formula & space group & functional & shear modulus [GPa] & Young's modulus [GPa] & Poisson ratio & density [g/cm³] & hydrostatic bulk modulus [GPa] & universal anisotropy index \\
\hline
DyCuSi & #194 & r2SCAN & 62.7 & 156 & 0.25 & 7.64 & 98.9 & 0.68 \\
Fe$_{3}$NiP$_{8}$ & #10 & r2SCAN & 143 & 336 & 0.18 & 5.10 & 167 & 0.76 \\
Ni$_{5}$SiB & #123 & r2SCAN & 97.6 & 258 & 0.32 & 7.95 & 243 & 0.70 \\
C$_{11}$H$_{12}$Cl$_{2}$ & #2 & r²SCAN+rVV10 & 6.0 & 15.2 & 0.27 & 1.46 & 10.7 & 0.84 \\
Sr$_{4}$BiPO & #107 & r²SCAN+rVV10 & 30.5 & 75.0 & 0.23 & 4.96 & 45.7 & 0.06 \\
Y6SiAs2Te3 & C2/m & r²SCAN+rVV10 & 46.9 & 116 & 0.23 & 5.65 & 72.6 & 0.83 \\
Sr$_{2}$InGe & #11 & r2SCAN & 25.3 & 61.3 & 0.21 & 4.62 & 35.4 & 0.23 \\
C$_{3}$H$_{5}$N$_{5}$O$_{3}$Zn & #9 & r²SCAN+rVV10 & 13.8 & 36.9 & 0.33 & 2.33 & 32.1 & 2.4 \\